Computed values

When orthorhombic In₂Al₃As₃Sb₂ in No. 44 is calculated with AM05, the electron effective mass is 0.06 m₀.